Within LDA (SIESTA, on a learned potential's structure, single-ζ), a Σ17(410) grain boundary in Mo, second form, with C in hole 1 and S for its roomy atom and S for its tight atom is found to have a specific resistance of 1.172 fΩ m². the carbon-decorated Σ11(113) boundary in copper (interstitial site no. 1, supercell of 2 base cells) was studied in r2SCAN (CP2K, on a learned potential's structure), where its specific resistance equals 0.5336 fΩ m². Within LDA (CP2K, on a learned potential's structure), a (11-23) grain boundary in ruthenium containing a monovacancy at its compressed site is found to have a specific resistance of 0.7552 fΩ m². a Σ19(331) GB in Cu was studied in r2SCAN (CP2K, on a learned potential's structure), where its specific resistance equals 0.201 fΩ m². Within LDA (SIESTA, on a learned potential's structure, basis: double-ζ polarised, mesh ang: 28, reach ang: 12, transmission mesh ang: 130), a Σ5(310) grain boundary in Mo with S in hole 3 is found to have a specific resistance of 1.200 fΩ m². Within LDA (SIESTA, on a learned potential's structure, single-ζ), a Σ11(113) grain boundary in Cu with a vacancy at the most open host site and substitutional S at the tightest site (2-fold supercell) is found to have a specific resistance of 0.8807 fΩ m². the O-doped Mo Σ19(116) grain boundary (interstitial site 2) was studied in LDA (SIESTA, on a learned potential's structure, basis: double-ζ polarised, transmission mesh ang: 130), where its specific resistance equals 0.8767 fΩ m². Within LDA (SIESTA, on a learned potential's structure, single-ζ), a (11-21) grain boundary in Ru with O in hole 1 is found to have a specific resistance of 0.6825 fΩ m². a (10-13) grain boundary in Ru, second form, with S for its roomy atom and S for its tight atom was studied in r2SCAN (CP2K, on a learned potential's structure), where its specific resistance equals 0.712 fΩ m². a Σ5 CSL boundary in Mo with a (310) boundary plane was studied in LDA (CP2K, on a learned potential's structure), where its specific resistance equals 0.6542 fΩ m². the C-doped Mo Σ3(111) grain boundary (interstitial site 1) was studied in r2SCAN (our DFT code, on a learned potential's structure, lead ang: 30, transmission mesh ang: 180), where its specific resistance equals 1.154 fΩ m². Within r2SCAN (our DFT code, on a learned potential's structure), a (10-11) grain boundary in Ru with C in hole 1 is found to have a specific resistance of 0.6178 fΩ m².